DFT results

compound, symmetry, case, theory, remark, result
rock salt scandium monoselenide, Fm-3m, "Co at the Sc position, 1 in 16", AM05, doubtful: it includes the strain energy of another functional's geometry, substitution energy 1.75 eV
Ca5Se4Te, I4/m, "(001) surface, 9.0 Å film", r2SCAN meta-GGA, -, ionization energy 4.93 eV
trigonal Al2NP, P3m1, "O at the P position (site 2 of 2), 1 in 8", DFT-LDA, doubtful, net spin moment of the cell 0.000 μB; largest spin moment on one atom 0.000 μB
SrMgPd4Sn2, R-3m, "(11-20) surface, 9.0 Å film", r²SCAN+D3(BJ)-ATM, -, surface energy 1.14 J/m2
BeH2, I-42d, "neutral F interstitial, 48-atom cell, from the pure elements", r²SCAN+D3(BJ), -, formation energy -2.11 eV
trigonal Li3YAs2, P-3m1, -, r²SCAN+SOC, -, mean electron effective mass 0.33 m_e
tetragonal ordered In0.2Ga0.8Sb, I-4, "Si at the Ga position, 1 in 12", r2SCAN meta-GGA, doubtful, substitution energy 1.53 eV
Sr2CrTaO6, I4/m, -, HISS, not the ground state, calculated widest gap near the Fermi level 4.886 eV; calculated gap between filled and empty levels 4.886 eV; largest spin moment on one atom 2.587 μB
orthorhombic Y5Rh2Ag, Fmmm, -, r²SCAN+SOC, -, density of states within about 0.4 eV of the Fermi level 0.847 states/eV per atom
monoclinic ordered Cd0.2Hg0.2Zn0.6Te, Cm, -, DFT (PBEsol), -, transverse speed of sound in a polycrystal 1.757 km/s; elastic Debye temperature 187.8 K
orthorhombic KAg3Cl5F, Amm2, -, HSE06 hybrid DFT, -, calculated band gap 0.00 eV
tetragonal Tl2CdGeSe4, I-42m, "neutral Tl vacancy, 32-atom cell", r2SCAN meta-GGA, -, mean outward shift of the defect site's first shell of neighbours -0.087 Å; largest shift of a host atom 0.490 Å
orthorhombic Ti2Rh, Cmcm, "neutral Ti vacancy (next to 6 Rh and 8 Ti), 36-atom cell, Ti-rich", BEEF-vdW, doubtful: it includes the strain energy of another functional's geometry, formation energy 2.27 eV
orthorhombic Pd3AuIn, Cmcm, "(100) surface, 4.6 Å film", HSE06 hybrid DFT, doubtful, density of states within about 0.2 eV of the Fermi level 0.434 states/eV per atom
rhombohedral Co2AgAl4, R-3m, "(11-20) surface, 4.2 Å film", DFT (PBEsol), -, surface energy 1.69 J/m2
Zn3S2Se, Cmc21, -, Stillinger-Weber (force field), -, volume 21.0 Å³/atom